Simulation summary

Within PBEsol at r2SCAN's lattice, Al on La's site next to Al on La's site in hexagonal La2O3 [P-3m1] (charge 0, Ci but nearly C2h symmetry, local vibrational mode: the 2nd highest of 7) (remark: its lab check passed, but had no case like this) is found to have a harmonic wavenumber of 698 cm-1.
Within RPBE at r2SCAN's lattice, O on P's site next to Sn on In's site in zinc-blende InP [F-43m] (charge 0, C3v symmetry, local vibrational mode: the highest of 2, 2-fold degenerate) is found to have a harmonic wavenumber (64-site cell, one k-point) of 401 cm-1.
Within rev-vdW-DF2, the band of the O-H stretch of OH bonded to Si (2 modes per cell) at the reacting site after the step Ga-O-H* + HfCl4 → Ga-O-HfCl3* + HCl (earlier: GaMe3 binds at O-H and loses Me as CH4, then H2O replaces the grafted group's Me with OH, releasing CH4 (twice)) on α-cristobalite SiO2(101) surface with 4.9 single silanol groups per nm² (1.6 nm² supercell) (remark: such values missed their lab check in r2SCAN+rVV10; the product may have lower forms) is found to have a harmonic wavenumber (intensity-weighted mean) of 3666 cm-1.
Within r²SCAN, Ag on Zn's site next to S on O's site in wurtzite ZnO [P63mc] (charge 0, nearly C3v symmetry, local vibrational mode: the 3rd highest of 3, in a phonon gap) (remark: its lab check passed, but had no case like this) is found to have a harmonic wavenumber of 341 cm-1 and a harmonic wavenumber (³⁴S in place of ³²S at the defect's S) of 333 cm-1.
The H_i-O_i associate in ferroelectric orthorhombic hafnium(IV) oxide (charge -3, C1 symmetry, local vibrational mode: the 2nd highest of 4) was studied in HSE06 at r2SCAN's lattice, where its harmonic wavenumber (96-site cell, one k-point) equals 1293 cm-1.
The P_N-Ga_i associate in wurtzite gallium mononitride (charge +3, Cs symmetry, local vibrational mode: the 3rd highest of 3, in a phonon gap) was studied in r²SCAN (remark: its lab check passed, but had no case like this), where its harmonic wavenumber equals 414 cm-1.
The band of the Si-N stretch of N bonded to three Al and Si (mixed with the symmetric Al-N stretch of N bonded to three Al and Si; skeletal bend at Al bonded to four N; one mode per cell) at the reacting site after the step SiMe3(NMe2) → SiMe3* + NMe2* on uncovered AlN(10-10) (0.9 nm² supercell) was studied in rev-vdW-DF2 (remark: the product may have lower forms), where its harmonic wavenumber equals 771 cm-1.
The band of the C-H stretch of CH bonded to two C and Ta (one mode per cell) at the reacting site after the step RuCp2 → Ru(C5H5)* + C5H5* on bare tantalum (110) substrate (1.2 nm² supercell) was studied in r2SCAN+rVV10 (remark: such values missed their lab check in r2SCAN+rVV10; the product may have lower forms), where its harmonic wavenumber equals 3193 cm-1, its anharmonic wavenumber (Morse estimate) equals 3063 cm-1 and its harmonic wavenumber with D in place of H equals 2359 cm-1.
Within r2SCAN+rVV10, the band of the O-H stretch of OH bonded to two Al (the lower in wavenumber of 2 such; one mode per cell) at the reacting site before the step O-H* + SiPh(OMe)3 → O-SiPh(OMe)2* + MeOH on hydroxyl-terminated α-Al2O3(0001) (15.3 μ-OH/nm²) (1.4 nm² supercell) (remark: such values missed their lab check in r2SCAN+rVV10) is found to have a harmonic wavenumber of 3806 cm-1, an anharmonic wavenumber (Morse estimate) of 3619 cm-1 and a harmonic wavenumber with D in place of H of 2769 cm-1.
Within PBEsol at r2SCAN's lattice, the V_Al-H_i associate in B3 aluminium arsenide (charge -2, C3v symmetry, local vibrational mode: the 2nd highest of 2, a bend or wag of H across its bond to As, 2-fold degenerate) is found to have a harmonic wavenumber (64-site cell, one k-point) of 501 cm-1.
Within r2SCAN+rVV10, the band of the antisymmetric Si-Cl stretch of Cl bonded to Si (mixed with the bend of GeH bonded to three Ge; 2 modes per cell) at the reacting site after the step SiH2Cl2(g) → SiHCl2* + H* (at the two atoms of one dimer (bare Ge and bare Ge)) on clean 2×1-reconstructed Ge(001) surface (2.6 nm² supercell) (remark: the product may have lower forms) is found to have a harmonic wavenumber (intensity-weighted mean) of 561 cm-1 and a harmonic wavenumber with D in place of H of 453 cm-1.
Within RPBE at r2SCAN's lattice, the Cl_C-P_Si associate in 4H-carborundum (4H polytype, charge 0, Cs symmetry, local vibrational mode: the 3rd highest of 3, mostly of atoms other than the defect's P, in a phonon gap) (remark: its lab check passed, but had no case like this) is found to have a harmonic wavenumber of 664 cm-1.
Within r2SCAN+rVV10, the band of the C-H stretch of CH bonded to two C and Ru (4 modes per cell) at the reacting site after the step N-H* + Ru(EtCp)(dmpd) → N-Ru(EtCp)* + Hdmpd (dmpd = 2,4-dimethylpentadienyl) on β-Si3N4(0001) with 6.0 NH2 and 6.0 NH per nm² (1.5 nm² cell) (remark: such values missed their lab check in r2SCAN+rVV10; the product may have lower forms) is found to have a harmonic wavenumber (intensity-weighted mean) of 3196 cm-1, an anharmonic wavenumber (Morse estimate) of 3067 cm-1 and a harmonic wavenumber with D in place of H of 2367 cm-1.
The band of the Si-H stretch of SiH bonded to three Mo (one mode per cell) at the reacting site after the step SiH4 → SiH3* + H* on bare molybdenum (110) substrate (1.1 nm² supercell) was studied in r2SCAN+rVV10 (remark: such values missed their lab check in r2SCAN+rVV10; the product may have lower forms), where its harmonic wavenumber equals 2198 cm-1, its anharmonic wavenumber (Morse estimate) equals 2116 cm-1 and its harmonic wavenumber with D in place of H equals 1582 cm-1.
The band of the symmetric Ge-Si stretch of Si bonded to two Cl and two Ge (mixed with the symmetric Si-Cl stretch of Cl bonded to Si; one mode per cell) at the reacting site after the step SiCl2(g) → SiCl2* (at the two atoms of one dimer (bare Ge and bare Ge)) on Si(001)-(2×1):H surface (termination intact outside the sites involved) (2.4 nm² supercell) was studied in PBEsol (remark: the product may have lower forms; less sure, as it couples to atoms that were held), where its harmonic wavenumber equals 291 cm-1.
Within rev-vdW-DF2, the band of the umbrella of CH3 bonded to N (mixed with the antisymmetric deformation of CH3 bonded to Si; 2 modes per cell) at the reacting site before the step SiMe3* → SiMe2* + Me* (earlier: SiMe3(NMe2) dissociates at its bond to NMe2) on bare Ir(111) (1.0 nm² cell) (remark: such values missed their lab check in r2SCAN+rVV10) is found to have a harmonic wavenumber (intensity-weighted mean) of 1397 cm-1.